1. model 2 of an amorphous SiO₂ film on amorphous InGaZnO₄, O atom (bonded to 1 Si at 1.60 Å and 1 In at 2.08 Å with an angle of 135°; 2.4 Å from the defect's centre; 0.7 Å into the amorphous SiO2 from the interface) at interstitial H (charge +1; 0.6 Å into the amorphous InGaZnO4 from the interface) in a stack: r²SCAN ΔSCF on HSE06 geometries (remark: atoms' shifts narrowly missed their lab check; one small model of the interface; atoms move off their sites; includes this model's interface dipole) core-level O 1s binding-energy shift (relative to the mean line inside the amorphous InGaZnO4 without the defect) 1.28 eV